First-principles data

Compound, Symmetry, System, Theory, Remark, Surface energy γ [J m⁻²]
rock-salt GeC(001) surface, -, d_slab = 6.5 Å, revPBE, doubtful: it includes the strain energy of another functional's geometry, 0.49
cadmium vanadium oxide CdV₂O₆, No. 12, "(010) slab, d_slab = 3.6 Å", GGA-PBEsol, -, 0.42
iron cobalt boride FeCoB, No. 69, "(110) slab, d_slab = 3.5 Å", DFT-LDA, doubtful: it includes the strain energy of another functional's geometry, 3.39
lithium copper sulfide LiCuS, No. 194, "(112̄0) slab, d_slab = 7.8 Å", r2SCAN+D3(BJ), -, 0.77
gold lithium telluride AuLiTe₄, No. 13, "(010) slab, d_slab = 4.4 Å", PBE+D3(BJ), doubtful: it includes the strain energy of another functional's geometry, 0.47
cubic NiP₂(001) surface, No. 205, d_slab = 13.5 Å, LDA+U, doubtful: it includes the strain energy of another functional's geometry, 0.97
PdPTe(010) surface, No. 8, d_slab = 5.4 Å, GGA-PBEsol, doubtful: it includes the strain energy of another functional's geometry, 0.80
L12 NbCo3, Pm-3m, "(111) surface, 12.4 Å film", GGA-PBEsol, -, 3.01
rock-salt NaH(110) surface, -, d_slab = 5.1 Å, GGA-PBE, -, 0.48
lithium silver chloride Li₂AgCl₃, No. 71, "(010) slab, d_slab = 5.2 Å", GGA-PBE, doubtful: it includes the strain energy of another functional's geometry, 0.14
NiPt intermetallic, No. 187, "(112̄0) slab, d_slab = 6.7 Å", r²SCAN, doubtful: it includes the strain energy of another functional's geometry, 1.95
titanium palladium silicide TiPdSi₂, No. 31, "(100) slab, d_slab = 7.8 Å", GGA-PBEsol, -, 1.37
niobium phosphide NbP, No. 109, "(110) slab, d_slab = 3.5 Å", GGA-PBE, doubtful: it includes the strain energy of another functional's geometry, 2.13
cesium iodide CsI₃, No. 62, "(010) slab, d_slab = 10.2 Å", GGA-PBEsol, -, 0.06
CdIn2Se4, I-42m, "(101) surface, 15.9 Å film", optB86b-vdW, doubtful: it includes the strain energy of another functional's geometry, 0.57
Pt₃S₂Se₄(010) surface, No. 12, d_slab = 11.1 Å, DFT-LDA, doubtful: it includes the strain energy of another functional's geometry, 1.39
sodium chromium selenide NaCrSe₂, No. 166, "(112̄0) slab, d_slab = 7.4 Å", SevenNet-l3i5 (machine-learned potential), -, 0.57
MoGeSi(110) surface, No. 107, d_slab = 9.2 Å, r²SCAN, -, 2.05
MoCoNiCu intermetallic, No. 119, "(100) slab, d_slab = 7.2 Å", PET-OMat-S (machine-learned potential), -, 2.35
ordered Ta₀.₅Nb₀.₅C(010) surface, No. 12, d_slab = 4.7 Å, SevenNet-l3i5 (machine-learned potential), -, 2.86
Li3Ga2, R-3m, "(0001) surface, 9.2 Å film", GGA-PBEsol, -, 1.89
yttrium aluminum silicide YAl₂Si₂, No. 164, "(112̄0) slab, d_slab = 6.3 Å", WC, doubtful: it includes the strain energy of another functional's geometry, 1.19
SnSi₃CGe₃(010) surface, No. 8, d_slab = 7.6 Å, vdW-DF, doubtful: it includes the strain energy of another functional's geometry, 1.05
calcium lanthanum aluminum oxide CaLaAlO₄, No. 107, "(100) slab, d_slab = 9.3 Å", vdW-DF-C09, doubtful: it includes the strain energy of another functional's geometry, 1.73
D024 TiPd₃(0001) surface, -, d_slab = 4.5 Å, PET-OMat-S (machine-learned potential), -, 1.48
InAlAsSb, R3m, "(11-20) surface, 8.6 Å film", revPBE+D3, doubtful: it includes the strain energy of another functional's geometry, 0.55
Cu3Ni, Pm-3m, "(111) surface, 8.2 Å film", r2SCAN+rVV10, doubtful: it includes the strain energy of another functional's geometry, 2.02
PdNi, C2/m, "(100) surface, 12.8 Å film", MEAM (force field), -, 1.47
K3Sb, P63/mmc, "(0001) surface, 10.7 Å film", DFT-LDA, doubtful: it includes the strain energy of another functional's geometry, 0.24
indium scandium selenide InScSe₃, No. 194, "(112̄0) slab, d_slab = 8.6 Å", GGA-PBEsol, -, 0.28
hafnium molybdenum nitride HfMoN₂, No. 187, "(112̄0) slab, d_slab = 5.5 Å", DFT-LDA, doubtful: it includes the strain energy of another functional's geometry, 1.47
zirconium tantalum carbide ZrTaC₂, No. 123, "(110) slab, d_slab = 9.2 Å", PET-MAD-S 1.6 (machine-learned potential), -, 1.60